Compound  Case  Functional  Remark  Result
aqueous Sn-O scission with OH⁻ as the etching species (Sn(OH)3-OSn(OH)3 cluster for SnO2)  2 extra explicit H2O, [etchant] = 1 M, hydrolysis pathway  PBE0-D3(BJ)/SMD//B3LYP-D4  this method missed its lab check; includes the metal's uptake of water; the metal may hold too few waters; forms with a further bridge, which can be much lower, were left out  Gibbs energy of the reactant complex relative to the separated reactants (25 °C) -119.4 kJ/mol; Gibbs energy of the transition state relative to the separated reactants (Sn-O breaks, 25 °C) -76.6 kJ/mol; Gibbs energy of the product complex relative to the separated reactants (25 °C) -89.8 kJ/mol
the aqueous cleavage of the Si-Si bond of Si(SiH3)2(OH)-SiH3 (a cluster model of silicon) by HO2⁻ (keeping its O-O bond)  3 further explicit waters, etchant at 1 mol/L, associative path  LC-ωPBE-D3(BJ)/SMD//B3LYP-D4  this method missed its lab check  Gibbs energy of the reactant complex relative to the separated reactants (25 °C) -14.9 kJ/mol; Gibbs energy of the first transition state relative to the separated reactants (Si-O forms, 25 °C) 25.0 kJ/mol; Gibbs energy of the first intermediate relative to the separated reactants (adduct, 25 °C) 16.9 kJ/mol; Gibbs energy of the second transition state relative to the separated reactants (Si-Si breaks, 25 °C) 54.3 kJ/mol; Gibbs energy of the second intermediate relative to the separated reactants (with the bond broken and a new group on the center, 25 °C) 37.7 kJ/mol; Gibbs energy of the third transition state relative to the separated reactants (H transfer, 25 °C) 38.4 kJ/mol
hydrolytic Zr–N bond scission by H2O in aqueous solution (oxidised zirconium nitride surface modelled as a Zr(OH)3-NHZr(OH)3 cluster)  pure-water hydrolysis, 3 explicit water molecules added  ωB97M-V/C-PCM//B3LYP-D4  this method missed its lab check; includes the metal's uptake of water; the metal may hold too few waters; forms with a further bridge, which can be much lower, were left out  Gibbs energy of the reactant complex relative to the separated reactants (25 °C) -179.0 kJ/mol; Gibbs energy of the product complex relative to the separated reactants (25 °C) -242.3 kJ/mol
Ge–Si bond oxidation in GeH2(OH)-SiH3 (SiGe cluster model) by aqueous H2O2  3 additional explicit water molecules, 1 M etchant, stepwise oxidation  PBE0-D3(BJ)/SMD//B3LYP-D4  this method missed its lab check  Gibbs energy of the reactant complex relative to the separated reactants (25 °C) 18.0 kJ/mol; Gibbs energy of the first transition state relative to the separated reactants (Si-O forms and 2 H transfers, 25 °C) 75.6 kJ/mol; Gibbs energy of the intermediate relative to the separated reactants (with the bond whole, 25 °C) 62.0 kJ/mol; Gibbs energy of the second transition state relative to the separated reactants (Ge-O forms, Ge-Si breaks, O-O breaks and 2 H transfers, 25 °C) 88.1 kJ/mol; Gibbs energy of the product complex relative to the separated reactants (25 °C) -415.7 kJ/mol
reaction in water in which HF, acting with acetic acid, cleaves the Si–O bond of a SiF3-OSi(OH)3 cluster used to model SiO2  with 3 extra water molecules treated explicitly, 1 mol L⁻¹ preassembled etchant, via an associative pathway  ωB97M-V/SMD//B3LYP-D4  this method missed its lab check  Gibbs energy of the reactant complex relative to the separated reactants (25 °C) 14.0 kJ/mol; Gibbs energy of the first transition state relative to the separated reactants (Si-F forms and H transfer, 25 °C) 25.1 kJ/mol; Gibbs energy of the first intermediate relative to the separated reactants (adduct, 25 °C) -4.5 kJ/mol; Gibbs energy of the second transition state relative to the separated reactants (Si-O forms, 25 °C) 15.0 kJ/mol; Gibbs energy of the second intermediate relative to the separated reactants (adduct, 25 °C) -4.4 kJ/mol; Gibbs energy of the third transition state relative to the separated reactants (H transfer, 25 °C) 2.3 kJ/mol
SiH(SiH3)2-H + H2O (aqueous Si–H cleavage, NH3-assisted, Si cluster model)  associative pathway, 3 additional explicit waters, etchant concentration 1 mol/L  LC-ωPBE-D3(BJ)/SMD//B3LYP-D4  this method missed its lab check  Gibbs energy of the reactant complex relative to the separated reactants (25 °C) 26.1 kJ/mol; Gibbs energy of the first transition state relative to the separated reactants (Si-O forms and H transfer, 25 °C) 78.1 kJ/mol; Gibbs energy of the intermediate relative to the separated reactants (adduct, 25 °C) 74.0 kJ/mol; Gibbs energy of the second transition state relative to the separated reactants (Si-H breaks and H transfer, 25 °C) 91.5 kJ/mol; Gibbs energy of the product complex relative to the separated reactants (25 °C) -24.3 kJ/mol
aqueous cleavage of the Ge-H bond of GeH(GeH3)2-H (a cluster model of germanium) by acid hydrolysis with H3O⁺  3 additional explicit water molecules, 1 M etchant, direct pathway without adduct formation  r²SCAN-D4/SMD//B3LYP-D4  this method missed its lab check  Gibbs energy of the reactant complex relative to the separated reactants (25 °C) 32.0 kJ/mol; Gibbs energy of the transition state relative to the separated reactants (Ge-O forms, Ge-H breaks and 2 H transfers, 25 °C) 129.7 kJ/mol; Gibbs energy of the product complex relative to the separated reactants (25 °C) 28.0 kJ/mol
aqueous cleavage of the Si-H bond of Si(SiH3)(CH3)(OH)-H (a cluster model of silicon with carbon) by HF2⁻  associative pathway, 3 additional explicit waters, etchant concentration 1 mol/L  LC-ωPBE-D3(BJ)/SMD//B3LYP-D4  this method missed its lab check  Gibbs energy of the reactant complex relative to the separated reactants (25 °C) 23.4 kJ/mol; Gibbs energy of the first transition state relative to the separated reactants (Si-F forms and 2 H transfers, 25 °C) 63.2 kJ/mol; Gibbs energy of the intermediate relative to the separated reactants (adduct, 25 °C) 47.9 kJ/mol; Gibbs energy of the second transition state relative to the separated reactants (Si-H breaks and H transfer, 25 °C) 69.3 kJ/mol; Gibbs energy of the product complex relative to the separated reactants (25 °C) -64.6 kJ/mol
aqueous cleavage of the Si-O bond of Si(OSi(OH)3)(OH)2-OSi(OH)3 (a cluster model of SiO2) by acid hydrolysis with H3O⁺  associative pathway, 3 additional explicit waters, etchant concentration 1 mol/L  ωB97M-V/SMD//B3LYP-D4  this method missed its lab check; probably too high, as the hydronium must stay beside the bond  Gibbs energy of the reactant complex relative to the separated reactants (25 °C) 23.1 kJ/mol; Gibbs energy of the first transition state relative to the separated reactants (Si-O forms, 25 °C) 74.5 kJ/mol; Gibbs energy of the intermediate relative to the separated reactants (adduct, 25 °C) 72.3 kJ/mol; Gibbs energy of the second transition state relative to the separated reactants (Si-O breaks and 2 H transfers, 25 °C) 82.8 kJ/mol; Gibbs energy of the product complex relative to the separated reactants (25 °C) 49.8 kJ/mol
breaking of the Si-O bond in a cluster model of SiO2, Si(OSiH3)(OH)2-OSiH3, on reaction with HF in the aqueous phase  associative pathway, 2 additional explicit waters, etchant concentration 1 mol/L  ωB97M-V/C-PCM//B3LYP-D4  this method missed its lab check  Gibbs energy of the reactant complex relative to the separated reactants (25 °C) 27.9 kJ/mol; Gibbs energy of the first transition state relative to the separated reactants (Si-F forms and 2 H transfers, 25 °C) 76.9 kJ/mol; Gibbs energy of the first intermediate relative to the separated reactants (adduct, 25 °C) 58.8 kJ/mol; Gibbs energy of the second intermediate relative to the separated reactants (adduct, 25 °C) 44.6 kJ/mol; Gibbs energy of the third transition state relative to the separated reactants (Si-O breaks, 25 °C) 45.7 kJ/mol; Gibbs energy of the product complex relative to the separated reactants (25 °C) 19.7 kJ/mol
H3PO4-assisted hydrolysis of the Si–N bond in the silicon nitride cluster model Si(OH)3-N(SiH3)2 in aqueous solution  associative pathway, 3 additional explicit waters, etchant concentration 1 mol/L  ωB97M-V/C-PCM//B3LYP-D4  this method missed its lab check  Gibbs energy of the reactant complex relative to the separated reactants (25 °C) 15.3 kJ/mol; Gibbs energy of the first transition state relative to the separated reactants (Si-O forms, 25 °C) 74.9 kJ/mol; Gibbs energy of the first intermediate relative to the separated reactants (adduct, 25 °C) 52.9 kJ/mol; Gibbs energy of the second intermediate relative to the separated reactants (adduct, 25 °C) 39.7 kJ/mol; Gibbs energy of the product complex relative to the separated reactants (25 °C) 0.6 kJ/mol
the aqueous cleavage of the Si-N bond of Si(NH2)2F-NHSiH3 (a cluster model of silicon nitride) by HF with acetic acid  3 further explicit waters, etchant at 1 mol/L, its parts already together, associative path  r²SCAN-D4/SMD//B3LYP-D4  this method missed its lab check  Gibbs energy of the reactant complex relative to the separated reactants (25 °C) 1.3 kJ/mol; Gibbs energy of the first intermediate relative to the separated reactants (adduct, 25 °C) -56.0 kJ/mol; Gibbs energy of the second intermediate relative to the separated reactants (adduct, 25 °C) -60.2 kJ/mol; Gibbs energy of the third transition state relative to the separated reactants (Si-O forms, 25 °C) -41.0 kJ/mol; Gibbs energy of the third intermediate relative to the separated reactants (adduct, 25 °C) -83.9 kJ/mol; Gibbs energy of the fourth intermediate relative to the separated reactants (adduct, 25 °C) -88.3 kJ/mol
aqueous cleavage of the Sn-O bond of Sn(OH)3-OIn(OH)2(H2O) (a cluster model of an oxide of In, Ga, Zn or Sn, such as IGZO or ITO) by HF  extra explicit waters: 3, etchant: 1 M, path: new group binds to the metal first  ωB97M-V/SMD//B3LYP-D4  this method missed its lab check; includes the metal's uptake of water; the metal may hold too few waters; forms with a further bridge, which can be much lower, were left out  Gibbs energy of the reactant complex relative to the separated reactants (25 °C) -82.1 kJ/mol; Gibbs energy of the first transition state relative to the separated reactants (Sn-F forms, 25 °C) -62.9 kJ/mol; Gibbs energy of the intermediate relative to the separated reactants (with the bond whole and a new group other than water on the metal, 25 °C) -125.1 kJ/mol; Gibbs energy of the second transition state relative to the separated reactants (Sn-O breaks, 25 °C) -72.3 kJ/mol; Gibbs energy of the product complex relative to the separated reactants (25 °C) -74.7 kJ/mol
aqueous Ga-N scission with HF2⁻ as the etching species (Ga(OH)2(H2O)-NHGa(OH)2(H2O) cluster for GaN)  extra explicit waters: 3, etchant: 1 M, path: new group binds to the metal first  ωB97M-V/C-PCM//B3LYP-D4  this method missed its lab check; includes the metal's uptake of water; the metal may hold too few waters; forms with a further bridge, which can be much lower, were left out  Gibbs energy of the reactant complex relative to the separated reactants (25 °C) 0.2 kJ/mol; Gibbs energy of the first transition state relative to the separated reactants (Ga-F forms, 25 °C) 8.1 kJ/mol; Gibbs energy of the first intermediate relative to the separated reactants (with the bond whole and a new group other than water on the metal, 25 °C) -19.5 kJ/mol; Gibbs energy of the second transition state relative to the separated reactants (Ga-F forms and 2 H transfers, 25 °C) -9.0 kJ/mol; Gibbs energy of the second intermediate relative to the separated reactants (with the bond whole and a new group other than water on the metal, 25 °C) -45.2 kJ/mol; Gibbs energy of the third transition state relative to the separated reactants (Ga-N breaks, 25 °C) 12.9 kJ/mol
the aqueous cleavage of the Si-O bond of Si(OSiH3)2F-OSiH3 (a cluster model of SiO2) by water (helped by H2SO4)  3 further explicit waters, etchant at 1 mol/L, its parts already together, associative path  PBE0-D3(BJ)/SMD//B3LYP-D4  this method missed its lab check  Gibbs energy of the reactant complex relative to the separated reactants (25 °C) 32.9 kJ/mol; Gibbs energy of the first transition state relative to the separated reactants (Si-O forms, 25 °C) 69.5 kJ/mol; Gibbs energy of the first intermediate relative to the separated reactants (adduct, 25 °C) 62.9 kJ/mol; Gibbs energy of the second transition state relative to the separated reactants (2 H transfers, 25 °C) 74.4 kJ/mol; Gibbs energy of the second intermediate relative to the separated reactants (adduct, 25 °C) 66.5 kJ/mol; Gibbs energy of the third transition state relative to the separated reactants (Si-O breaks, 25 °C) 71.2 kJ/mol
hydrolytic Ge–N bond scission by H2O in aqueous solution (oxidised germanium nitride surface modelled as a Ge(OH)3-NHGe(OH)3 cluster)  associative pathway in pure water, 3 extra explicit H2O  r²SCAN-D4/SMD//B3LYP-D4  this method missed its lab check  Gibbs energy of the reactant complex relative to the separated reactants (25 °C) -1.2 kJ/mol; Gibbs energy of the first transition state relative to the separated reactants (Ge-O forms, 25 °C) 44.8 kJ/mol; Gibbs energy of the first intermediate relative to the separated reactants (adduct, 25 °C) 29.5 kJ/mol; Gibbs energy of the second transition state relative to the separated reactants (2 H transfers, 25 °C) 27.8 kJ/mol; Gibbs energy of the second intermediate relative to the separated reactants (adduct, 25 °C) -10.1 kJ/mol; Gibbs energy of the third transition state relative to the separated reactants (Ge-N breaks, 25 °C) 6.0 kJ/mol
aqueous cleavage of the Si-N bond of Si(NH2)2-NH in the ring Si(NH2)2NH(SiH2NH)2 (a cluster model of silicon nitride) by F⁻  associative pathway, 3 additional explicit waters, etchant concentration 1 mol/L  LC-ωPBE-D3(BJ)/SMD//B3LYP-D4  this method missed its lab check  Gibbs energy of the reactant complex relative to the separated reactants (25 °C) 29.7 kJ/mol; Gibbs energy of the first intermediate relative to the separated reactants (adduct, 25 °C) 55.9 kJ/mol; Gibbs energy of the second transition state relative to the separated reactants (H transfer, 25 °C) 76.7 kJ/mol; Gibbs energy of the second intermediate relative to the separated reactants (adduct, 25 °C) 73.8 kJ/mol; Gibbs energy of the third intermediate relative to the separated reactants (adduct, 25 °C) 74.5 kJ/mol; Gibbs energy of the third transition state relative to the separated reactants (Si-N breaks, 25 °C) 83.4 kJ/mol
the aqueous cleavage of the Si-O bond of Si(C2H5)(OH)2-OSiH3 (a cluster model of a low-k film or a silane's monolayer) by H3PO4  3 further explicit waters, etchant at 1 mol/L, associative path  LC-ωPBE-D3(BJ)/SMD//B3LYP-D4  this method missed its lab check  Gibbs energy of the reactant complex relative to the separated reactants (25 °C) 18.8 kJ/mol; Gibbs energy of the first transition state relative to the separated reactants (Si-O forms and H transfer, 25 °C) 75.1 kJ/mol; Gibbs energy of the intermediate relative to the separated reactants (adduct, 25 °C) 55.8 kJ/mol; Gibbs energy of the second transition state relative to the separated reactants (Si-O breaks and 3 H transfers, 25 °C) 76.8 kJ/mol; Gibbs energy of the product complex relative to the separated reactants (25 °C) 33.9 kJ/mol
reaction in which HF, acting with the H3O⁺ cation, splits the Hf–O bond of Hf(OH)3–OSi(OH)3 (a cluster model of hafnium silicate) in water  microsolvated by 3 additional H2O, c(preassociated etchant) = 1 mol/L, entering ligand first adds to the metal center  LC-ωPBE-D3(BJ)/SMD//B3LYP-D4  this method missed its lab check; includes the metal's uptake of water; the metal may hold too few waters; forms with a further bridge, which can be much lower, were left out  Gibbs energy of the reactant complex relative to the separated reactants (25 °C) -85.0 kJ/mol; Gibbs energy of the first transition state relative to the separated reactants (Hf-F forms, 25 °C) -52.3 kJ/mol; Gibbs energy of the first intermediate relative to the separated reactants (with the bond whole and a new group other than water on the metal, 25 °C) -127.0 kJ/mol; Gibbs energy of the second transition state relative to the separated reactants (H transfer, 25 °C) -84.9 kJ/mol; Gibbs energy of the second intermediate relative to the separated reactants (with the bond whole and a new group other than water on the metal, 25 °C) -88.6 kJ/mol; Gibbs energy of the third transition state relative to the separated reactants (Hf-O breaks, 25 °C) -61.4 kJ/mol
the aqueous cleavage of the In-Sb bond of InCl2(H2O)-SbH2 (a cluster model of InSb) by OH⁻  3 further explicit waters, etchant at 1 mol/L, hydrolysis  LC-ωPBE-D3(BJ)/SMD//B3LYP-D4  this method missed its lab check; includes the metal's uptake of water; the metal may hold too few waters  Gibbs energy of the reactant complex relative to the separated reactants (25 °C) -35.8 kJ/mol; Gibbs energy of the intermediate relative to the separated reactants (with the bond broken and no new group other than water on the metal, 25 °C) 65.9 kJ/mol; Gibbs energy of the second transition state relative to the separated reactants (H transfer, 25 °C) 84.8 kJ/mol; Gibbs energy of the product complex relative to the separated reactants (25 °C) 12.2 kJ/mol
aqueous cleavage of the Si-O bond of SiF3-OSi(CH3)3 (a cluster model of a silylated oxide or low-k film) by water (helped by H3PO4)  associative pathway, 3 additional explicit waters, etchant concentration 1 mol/L  LC-ωPBE-D3(BJ)/SMD//B3LYP-D4  this method missed its lab check  Gibbs energy of the reactant complex relative to the separated reactants (25 °C) 29.6 kJ/mol; Gibbs energy of the first transition state relative to the separated reactants (Si-O forms, 25 °C) 48.6 kJ/mol; Gibbs energy of the first intermediate relative to the separated reactants (adduct, 25 °C) 21.7 kJ/mol; Gibbs energy of the second intermediate relative to the separated reactants (adduct, 25 °C) 18.4 kJ/mol; Gibbs energy of the third transition state relative to the separated reactants (H transfer, 25 °C) 42.7 kJ/mol; Gibbs energy of the third intermediate relative to the separated reactants (adduct, 25 °C) 41.5 kJ/mol
the aqueous cleavage of the Hf-O bond of Hf(OH)3-OAl(OH)2(H2O) (a cluster model of doped or mixed HfO2) by HF  3 further explicit waters, etchant at 1 mol/L, a path on which the metal first binds the new group  ωB97M-V/SMD//B3LYP-D4  this method missed its lab check; includes the metal's uptake of water; the metal may hold too few waters; forms with a further bridge, which can be much lower, were left out  Gibbs energy of the reactant complex relative to the separated reactants (25 °C) -82.7 kJ/mol; Gibbs energy of the first transition state relative to the separated reactants (Hf-F forms, 25 °C) -43.6 kJ/mol; Gibbs energy of the intermediate relative to the separated reactants (with the bond whole and a new group other than water on the metal, 25 °C) -121.5 kJ/mol; Gibbs energy of the second transition state relative to the separated reactants (Hf-O breaks, 25 °C) -69.7 kJ/mol; Gibbs energy of the product complex relative to the separated reactants (25 °C) -114.9 kJ/mol
breaking of the Si-O bond in a cluster model of SiO2, Si(OH)2F-OSi(OH)3, on reaction with H2SO4 in the aqueous phase  with 3 extra water molecules treated explicitly, 1 mol L⁻¹ preassembled etchant, via an associative pathway  ωB97M-V/C-PCM//B3LYP-D4  this method missed its lab check  Gibbs energy of the reactant complex relative to the separated reactants (25 °C) 1.1 kJ/mol; Gibbs energy of the first intermediate relative to the separated reactants (adduct, 25 °C) 53.1 kJ/mol; Gibbs energy of the second transition state relative to the separated reactants (H transfer, 25 °C) 71.7 kJ/mol; Gibbs energy of the second intermediate relative to the separated reactants (adduct, 25 °C) 63.0 kJ/mol; Gibbs energy of the third transition state relative to the separated reactants (Si-O breaks, 25 °C) 62.4 kJ/mol; Gibbs energy of the product complex relative to the separated reactants (25 °C) 36.0 kJ/mol
reaction of OH⁻ with the SiGe oxide model cluster Ge(OH)2F-OSiH3 in water that breaks the Ge–O bond  associative pathway, 3 additional explicit waters, etchant concentration 1 mol/L  r²SCAN-D4/SMD//B3LYP-D4  this method missed its lab check  Gibbs energy of the reactant complex relative to the separated reactants (25 °C) -30.2 kJ/mol; Gibbs energy of the first transition state relative to the separated reactants (Ge-O forms and 2 H transfers, 25 °C) -10.0 kJ/mol; Gibbs energy of the intermediate relative to the separated reactants (adduct, 25 °C) -67.1 kJ/mol; Gibbs energy of the second transition state relative to the separated reactants (Ge-O breaks, 25 °C) -21.8 kJ/mol; Gibbs energy of the product complex relative to the separated reactants (25 °C) -53.9 kJ/mol
F⁻-induced scission of the Hf–O bond of Hf(OH)3-OSi(OH)3 (a model cluster for Hf silicate) in water  extra explicit waters: 3, etchant: 1 M, path: new group binds to the metal first  ωB97M-V/C-PCM//B3LYP-D4  this method missed its lab check; includes the metal's uptake of water; the metal may hold too few waters; forms with a further bridge, which can be much lower, were left out  Gibbs energy of the reactant complex relative to the separated reactants (25 °C) -40.2 kJ/mol; Gibbs energy of the first transition state relative to the separated reactants (Hf-F forms, 25 °C) -20.4 kJ/mol; Gibbs energy of the first intermediate relative to the separated reactants (with the bond whole and a new group other than water on the metal, 25 °C) -113.2 kJ/mol; Gibbs energy of the second transition state relative to the separated reactants (2 H transfers, 25 °C) -73.6 kJ/mol; Gibbs energy of the second intermediate relative to the separated reactants (with the bond whole and a new group other than water on the metal, 25 °C) -84.3 kJ/mol; Gibbs energy of the third transition state relative to the separated reactants (Hf-O breaks, 25 °C) -51.9 kJ/mol
the aqueous cleavage of the Sn-O bond of Sn(OH)3-OIn(OH)2(H2O) (a cluster model of an oxide of In, Ga, Zn or Sn, such as IGZO or ITO) by F⁻  3 further explicit waters, etchant at 1 mol/L, a path on which the metal first binds the new group  ωB97M-V/SMD//B3LYP-D4  this method missed its lab check; includes the metal's uptake of water; the metal may hold too few waters; forms with a further bridge, which can be much lower, were left out  Gibbs energy of the reactant complex relative to the separated reactants (25 °C) -50.7 kJ/mol; Gibbs energy of the first transition state relative to the separated reactants (Sn-F forms, 25 °C) -31.5 kJ/mol; Gibbs energy of the intermediate relative to the separated reactants (with the bond whole and a new group other than water on the metal, 25 °C) -90.9 kJ/mol; Gibbs energy of the second transition state relative to the separated reactants (Sn-O breaks, 25 °C) -49.9 kJ/mol; Gibbs energy of the product complex relative to the separated reactants (25 °C) -53.1 kJ/mol
HF attack on SiF3-H with Si–H cleavage in water  associative pathway, 3 additional explicit waters, etchant concentration 1 mol/L  DLPNO-CCSD(T)/CBS//B3LYP-D4 plus ωB97M-V/SMD solvation  this method missed its lab check  Gibbs energy of the reactant complex relative to the separated reactants (25 °C) 31.3 kJ/mol; Gibbs energy of the first intermediate relative to the separated reactants (adduct, 25 °C) 7.2 kJ/mol; Gibbs energy of the second transition state relative to the separated reactants (Si-O forms, 25 °C) 35.6 kJ/mol; Gibbs energy of the second intermediate relative to the separated reactants (adduct, 25 °C) 33.5 kJ/mol; Gibbs energy of the third transition state relative to the separated reactants (Si-H breaks and H transfer, 25 °C) 59.6 kJ/mol; Gibbs energy of the product complex relative to the separated reactants (25 °C) -76.9 kJ/mol
rupture of the silicon–oxygen bond of the low-k organosilicate model compound Si(OSiH3)2(CH3)-OSiH3 by the H2PO4⁻ anion in an aqueous medium  associative pathway, 3 additional explicit waters, etchant concentration 1 mol/L  ωB97M-V/C-PCM//B3LYP-D4  this method missed its lab check  Gibbs energy of the reactant complex relative to the separated reactants (25 °C) 34.5 kJ/mol; Gibbs energy of the first transition state relative to the separated reactants (Si-O forms, 25 °C) 62.1 kJ/mol; Gibbs energy of the intermediate relative to the separated reactants (adduct, 25 °C) 47.4 kJ/mol; Gibbs energy of the second transition state relative to the separated reactants (Si-O breaks and H transfer, 25 °C) 66.9 kJ/mol; Gibbs energy of the product complex relative to the separated reactants (25 °C) 22.9 kJ/mol
the aqueous cleavage of the B-F bond of [B(OH)F2-F]⁻ by acid hydrolysis with H3O⁺  3 further explicit waters, etchant at 1 mol/L, dissociative path  ωB97M-V/SMD//B3LYP-D4  this method missed its lab check  Gibbs energy of the reactant complex relative to the separated reactants (25 °C) 10.9 kJ/mol; Gibbs energy of the first transition state relative to the separated reactants (B-F breaks and H transfer, 25 °C) 71.4 kJ/mol; Gibbs energy of the intermediate relative to the separated reactants (with the bond broken and nothing in its place, 25 °C) 69.4 kJ/mol; Gibbs energy of the product complex relative to the separated reactants (25 °C) 32.5 kJ/mol
cleavage of the Si–Si bond in the Si cluster model SiH(SiH3)F-SiH3 by aqueous OH⁻  associative pathway, 3 additional explicit waters, etchant concentration 1 mol/L  r²SCAN-D4/SMD//B3LYP-D4  this method missed its lab check  Gibbs energy of the reactant complex relative to the separated reactants (25 °C) 33.9 kJ/mol; Gibbs energy of the first intermediate relative to the separated reactants (adduct, 25 °C) -13.1 kJ/mol; Gibbs energy of the second transition state relative to the separated reactants (Si-Si breaks, 25 °C) 7.7 kJ/mol; Gibbs energy of the second intermediate relative to the separated reactants (with the bond broken and a new group on the center, 25 °C) -2.0 kJ/mol; Gibbs energy of the product complex relative to the separated reactants (25 °C) -108.5 kJ/mol
aqueous-phase scission of the silicon–oxygen bond in Si(OSiH3)2F-OSiH3 (a molecular model for SiO2) by the F⁻ ion  associative pathway, 3 additional explicit waters, etchant concentration 1 mol/L  ωB97M-V/C-PCM//B3LYP-D4  this method missed its lab check  Gibbs energy of the reactant complex relative to the separated reactants (25 °C) 31.6 kJ/mol; Gibbs energy of the first transition state relative to the separated reactants (Si-F forms, 25 °C) 31.3 kJ/mol; Gibbs energy of the first intermediate relative to the separated reactants (adduct, 25 °C) 1.3 kJ/mol; Gibbs energy of the second transition state relative to the separated reactants (Si-O forms, 25 °C) 31.3 kJ/mol; Gibbs energy of the second intermediate relative to the separated reactants (adduct, 25 °C) 31.1 kJ/mol; Gibbs energy of the third transition state relative to the separated reactants (3 H transfers, 25 °C) 78.2 kJ/mol
the aqueous cleavage of the Ge-Si bond of GeH3-SiH3 (a cluster model of SiGe) by water  3 further explicit waters, in pure water, direct path with no adduct  DLPNO-CCSD(T)/CBS//B3LYP-D4 plus ωB97M-V/SMD solvation  this method missed its lab check  Gibbs energy of the reactant complex relative to the separated reactants (25 °C) 23.8 kJ/mol; Gibbs energy of the first transition state relative to the separated reactants (Ge-O forms and Ge-Si breaks, 25 °C) 213.7 kJ/mol; Gibbs energy of the intermediate relative to the separated reactants (with the bond broken and a new group on the center, 25 °C) 195.3 kJ/mol; Gibbs energy of the product complex relative to the separated reactants (25 °C) 22.0 kJ/mol